Simulation summary

4H-SiC, Al_Si–Be_Si complex, 4H polytype, charge -1, spin 1, on the hexagonal site of Si and the hexagonal site of Si, about C1 symmetry by PBEsol on HSE06 geometries (remark: such values missed their lab check; the ground state is unsure; not corrected for spin contamination; values under 150 MHz may be the supercell's) -> spin-spin contribution to the zero-field splitting D 1907 MHz, magnitude of the transverse zero-field splitting from dipolar spin-spin coupling alone 86 MHz